Calculated properties

Al$_{7}$Ti in C2/m, neutral Al vacancy (site 4 of 4), 32-atom supercell, Al-rich conditions by hybrid DFT (HSE06) (remark: doubtful: it includes the strain energy of another functional's geometry) => formation enthalpy 1.70 eV
GaZr$_{2}$Se$_{3}$S in C2/m by PET-OMat-S (machine-learned potential) => enthalpy of formation -1.17 eV per atom
AlTaTiC in P$\bar{6}$m2, Mn atom occupying a Ti lattice site, substituted fraction x = 1/8 by PET-OMat-S (machine-learned potential) => ΔE$_{sub}$ 1.52 eV
Cu$_{3}$IrMg$_{2}$ in R$\bar{3}$m, neutral Mg antisite on the Ir site, 24-atom cell, μ$_{i}$ = μ$_{i}$(pure element) by DFT (r2SCAN) => formation enthalpy 1.18 eV
Nb3TiC2Ge2 in P3m1 by r²SCAN+SOC => electronic density of states near the Fermi level (within about 0.4 eV) 0.447 states/eV per atom
Cd$_{3}$MgTe$_{2}$Se$_{2}$ in Cmm2 by hybrid DFT (HSE06) => calculated density 5.111 g cm⁻³, avg. NN distance r$_{NN}$ 2.679 angstrom, a 8.936 angstrom, cell length b 8.940 angstrom, unit cell dimension c 6.301 angstrom, average bond length from Te to its 4 closest atoms 2.803 angstrom
MgC$_{2}$ in P4$_{2}$/mnm, Cd atom occupying a Mg lattice site, substituted fraction x = 1/16 by hybrid DFT (HSE06) => computed maximum gap around the Fermi energy 3.479 eV, computed E$_{LUMO}$ − E$_{HOMO}$ 3.479 eV
CsAuTe, (001) film, about 14 Å thick, with Rb for the outermost Cs by HSE12s => VBM depth below vacuum 4.31 eV
Ir2Si in Pnma, (010) surface, 6.0 Å film by PET-MAD-S 1.6 (machine-learned potential) => specific surface energy 2.27 J m-2
Mo$_{5}$WTa$_{6}$ in Immm by hybrid DFT (HSE06) => electronic density of states near the Fermi level (within about 0.4 eV) 0.646 states/eV per atom
Zn$_{8}$AgMg$_{3}$ in P3m1, neutral Mg vacancy (next to 3 Ag, 1 Mg and 12 Zn), 36-site supercell by hybrid DFT (HSE06) => electronic density of states near the Fermi level (within about 0.4 eV) 0.206 states/eV per atom
NiBaSb in P2$_{1}$3, (001) surface plane, 13.6 Å thick film by hybrid DFT (HSE06) => electron work function 3.19 eV
PdPt$_{5}$V$_{4}$ in P4/mmm by DFT-LDA => enthalpy of formation -0.53 eV per atom
Ti3AlO in Cmcm, (110) surface, 8.7 Å film by DFT (r2SCAN) => avg. NN distance r$_{NN}$ 2.162 angstrom, separation of the film's two opposite outermost atomic planes 7.485 angstrom, minimum atomic pair distance r$_{min}$ 1.938 angstrom
CuPd$_{2}$ in I4/mmm, Fe atom occupying a Cu lattice site, substituted fraction x = 1/9 by DFT (r2SCAN) (remark: doubtful) => total spin magnetic moment of the cell 5.172 μB
NiCoV$_{2}$Si$_{2}$ in R$\bar{3}$m, (11$\bar{2}$0) surface plane, 5.7 Å thick film by DFT (r2SCAN) => specific surface energy 1.85 J m-2